DFT results

When intermetallic Sr2AuGa3 in P-6m2 is calculated with SevenNet-0 (machine-learned potential), the G_Hill is 9.16 GPa, the VRH Young's modulus is 25.01 GPa, the elastic constant C11 is 56.56 GPa, the elastic constant C12 is 37.88 GPa, the elastic constant C13 is 23.45 GPa and the elastic constant C33 is 28.06 GPa.
When CsLiHfBr4Cl2 in C2 is calculated with PET-MAD-S 1.6 (machine-learned potential), the G_Hill is 5.35 GPa, the VRH Young's modulus is 14.08 GPa, the νH is 0.315, the longitudinal wave velocity of the polycrystalline aggregate is 2.317 km/s, the shear sound speed (polycrystalline) is 1.204 km/s and the ΘD (elastic) is 122.2 K.
When La2Zn3Ge (lanthanum zinc germanide) in Pmm2 is calculated with PET-MAD-S 1.6 (machine-learned potential), the G_Hill is 27.96 GPa, the VRH Young's modulus is 72.93 GPa, the νH is 0.304, the longitudinal wave velocity of the polycrystalline aggregate is 3.906 km/s, the shear sound speed (polycrystalline) is 2.073 km/s and the ΘD (elastic) is 241.7 K.
When intermetallic TiCd2 in P6/mmm is calculated with MACE-MPA-0 (machine-learned potential), the G_Hill is 36.79 GPa, the VRH Young's modulus is 95.42 GPa, the elastic constant C11 is 150.1 GPa, the elastic constant C12 is 68.14 GPa, the elastic constant C13 is 37.69 GPa and the elastic constant C33 is 126.4 GPa.